Calculated properties

## La8As2Te4SeS (C2/m)
PET-OMat-S (machine-learned potential) results
formation energy from the elements: -1.7 eV/atom

## Co2PtSiO4 (#42)
PET-OMat-S (machine-learned potential) results
remark: without LO-TO splitting
highest-frequency Γ mode without LO–TO splitting: 885 1/cm

## GeSeTe (#1)
r2SCAN+D3(BJ) results
formation energy from the elements: -0.1 eV/atom

## Li7Mn5O12 (#10), -2% (100) biaxial strain
MACE-MPA-0 (machine-learned potential) results
average volume per atom: 9 Å³/atom

## SrRhO3 (#74)
r²SCAN results
mass density: 6.501 g/cm3
mean NN distance: 2.087 Å
length of lattice vector a: 5.505 Å
unit-cell parameter b: 7.844 Å
lattice parameter c: 5.644 Å
average distance from the Rh site to its 6 nearest neighbors: 2.004 Å

## RuCo2NiAl4 (#123), +2.4% (100) biaxial strain
r²SCAN results
remark: doubtful
strain-induced change in total energy: 14.57 meV per atom
mean biaxial stress (tension positive): 7.798 GPa

## lanthanum ferrite (#167), collinear uudd ordering
GGA-PBEsol results
mean NN distance: 2.035 Å

## MnPt2Al (#65), +2% (010) biaxial strain
GGA-PBEsol results
remark: not the ground state
length of lattice vector a: 5.733 Å
unit-cell parameter b: 6.944 Å
lattice parameter c: 2.900 Å
mass density: 13.58 g/cm3
mean NN distance: 2.678 Å
minimum first-shell coordination distance d_min of Pt: 2.678 Å

## Hf4Ir2Co (#166)
PET-OMat-S (machine-learned potential) results
modulus of rigidity (Hill average): 49.91 GPa
Young's modulus (Voigt–Reuss–Hill average): 135.9 GPa
elastic constant C11: 231.5 GPa
elastic constant C12: 136.3 GPa
elastic constant C13: 128.8 GPa
elastic constant C33: 220.6 GPa

## CaMg2Ge2 (#139), lattice parameters set to BaMg2Ge2 values
GGA-PBEsol results
average DOS within approximately ±0.2 eV of the Fermi level: 0.330 states/eV per atom

## CeNiHg (#189)
SevenNet-l3i5 (machine-learned potential) results
elastic constant C44: 29.13 GPa
polycrystalline Poisson's ratio ν (Hill average): 0.370
polycrystalline longitudinal elastic wave velocity vl: 3.062 km/s
isotropic aggregate VS: 1.390 km/s
ΘD (elastic): 169.8 K

## Pt2Ni3B2 (C2/m)
OFR2 results
average DOS within approximately ±0.2 eV of the Fermi level: 0.487 states/eV per atom

## Mn4FeIr3 (#139)
r²SCAN results
magnetic moment: 1.9 μ_B/atom

## In5N2Sb3 (#44)
GGA-PBEsol results
formation energy from the elements: 0.1 eV/atom

## Hf3TiC2S2 (#156)
TASK results
average DOS within approximately ±0.4 eV of the Fermi level: 0.221 states/eV per atom

## IrGe (#62)
GGA-PBEsol results
K0: 192 GPa